DFT results

reaction RhF6* → RhF5* + F* on Si-terminated MnP-type RhSi(011) (axes b < a < c) precovered with 7.6 CH3 per nm², 1.58 nm² of surface per periodic cell
functional: r²SCAN+rVV10//rev-vdW-DF2
remark: the same calculation in rev-vdW-DF2 missed its lab check on clean surfaces' barriers; the layer rearranges into a higher form than its reference, and a lower one may exist; the search may have missed a lower arrangement of the layer; any barrier to entering the layer is left out
energy of the transition state relative to the gas-phase reactant: -5.12 eV

the reaction HI* → H* + I* on Ru(0001) precovered with 2.9 PF3 per nm², 1.02 nm² cell
functional: r²SCAN+rVV10//rev-vdW-DF2
remark: the same calculation in rev-vdW-DF2 missed its lab check on clean surfaces' barriers; any barrier to entering the layer is left out; the saddle is mainly another motion than the bond's breaking
energy of the transition state relative to the gas-phase reactant: -1.13 eV

dissociation of adsorbed HCOOH to adsorbed HCOO and H on Ir(111) with 1.9 preadsorbed acetylacetonate ligands per nm², 1.61 nm² cell, acac: acetylacetonate
functional: r²SCAN+rVV10//rev-vdW-DF2
remark: the same calculation in rev-vdW-DF2 missed its lab check on clean surfaces' barriers; any barrier to entering the layer is left out
energy of the transition state relative to the gas-phase reactant: -0.54 eV

the reaction Mo((CH3)3CN)2(N(CH3)2)2* → Mo((CH3)3CN)2(N(CH3)2)* + N(CH3)2* on Mo(321) precovered with 5.4 CH3 per nm², 1.67 nm² cell
functional: RPBE//rev-vdW-DF2
remark: the barrier may be far too high, as the path may not begin at the reactant's lowest pose; the saddle has no imaginary mode on a rigid slab; the layer rearranges into a higher form than its reference, and a lower one may exist; the search may have missed a lower arrangement of the layer
energy of the transition state relative to the gas-phase reactant: 4.93 eV
energy of the transition state less that on the clean surface, both relative to the gas: 5.11 eV

reaction Rh(MeCp)(chd)* → Rh(MeCp)* + chd* on Rh(111) precovered with 10.2 H per nm², 1.57 nm² cell, chd: 1,3-cyclohexadiene
functional: RPBE//rev-vdW-DF2
remark: any barrier to entering the layer is left out; the saddle is mainly another motion than the bond's breaking
energy of the transition state relative to the gas-phase reactant: 2.07 eV

surface step RhCl(CO)₂(ads) → RhCl(CO)(ads) + CO(ads) on Al/Rh-terminated RhAl(110) with a preadsorbed Cl coverage of 5.9 nm⁻², 1.01 nm² of surface per periodic cell
functional: r²SCAN+rVV10//rev-vdW-DF2
remark: the same calculation in rev-vdW-DF2 missed its lab check on clean surfaces' barriers
energy of the transition state relative to the gas-phase reactant: -1.62 eV
energy of the transition state less that on the clean surface, both relative to the gas: 1.87 eV

HI* dissociation step to H* + I* on NiSi(111), Ni/Si termination, 6.0 I per nm² precoverage, 1.16 nm² of surface per periodic cell
functional: r²SCAN+rVV10//rev-vdW-DF2
remark: the same calculation in rev-vdW-DF2 missed its lab check on clean surfaces' barriers
energy of the transition state relative to the gas-phase reactant: 0.42 eV

surface reaction SiH₃CH₃* → CH₃* + SiH₃* over Si-terminated tetragonal MoSi₂(112) pre-covered by 12.1 O atoms per square nanometre, 1.24 nm² of surface per periodic cell
functional: optB88-vdW//rev-vdW-DF2
remark: the same calculation in rev-vdW-DF2 missed its lab check on clean surfaces' barriers; the layer has a lower arrangement that the search missed; the surface itself rearranges; may include a further rebuilding of the surface; only an estimate, as no saddle converged
energy of the transition state relative to the gas-phase reactant: 0.71 eV

Ni(CH₂CHCH₂)₂(ads) → Ni(CH₂CHCH₂)(ads) + CH₂CHCH₂(ads) on NiSi₂(111) (Si termination, H precoverage 7.8 nm⁻²), 1.15 nm² of surface per periodic cell
functional: optB88-vdW//rev-vdW-DF2
remark: the same calculation in rev-vdW-DF2 missed its lab check on clean surfaces' barriers
energy of the transition state relative to the gas-phase reactant: -1.16 eV
energy of the transition state less that on the clean surface, both relative to the gas: 1.67 eV

reaction AlH3(N(CH3)3)* → AlH2(N(CH3)3)* + H* on Al-terminated θ-CuAl2(001) precovered with 2.2 hfac per nm², 1.83 nm² cell, hfac: hexafluoroacetylacetonate
functional: rev-vdW-DF2
remark: this method missed its lab check on clean surfaces' barriers; the layer has a lower arrangement that the search missed; counts from the reactant's rearranged layer; the top may be too high, as its layer is in a higher form than the reactant's; the search may have missed a lower arrangement of the layer
energy of the transition state relative to the gas-phase reactant: -1.49 eV

surface step Al(CH₃)₂Cl(ads) → Al(CH₃)Cl(ads) + CH₃(ads) on Al/Sc-terminated Al₃Sc(111) with a preadsorbed I coverage of 5.2 nm⁻², 1.16 nm² of surface per periodic cell
functional: optB88-vdW//rev-vdW-DF2
remark: the same calculation in rev-vdW-DF2 missed its lab check on clean surfaces' barriers; the layer rearranges into a higher form than its reference, and a lower one may exist; any barrier to entering the layer is left out
energy of the transition state relative to the gas-phase reactant: -0.16 eV

chlorine transfer to the surface (SiHCl₃* → SiHCl₂* + Cl*) on tetragonal WSi₂(112) with Si termination and an initial Cl adatom density of 8.0 nm⁻², 1.24 nm² of surface per periodic cell
functional: r²SCAN+rVV10//rev-vdW-DF2
remark: the same calculation in rev-vdW-DF2 missed its lab check on clean surfaces' barriers; the layer has a lower arrangement that the search missed; the surface itself rearranges; counts from the reactant's rearranged layer; the top may be too high, as its layer is in a higher form than the reactant's; may include a further rebuilding of the surface
energy of the transition state relative to the gas-phase reactant: 3.57 eV
energy of the transition state less that on the clean surface, both relative to the gas: 3.36 eV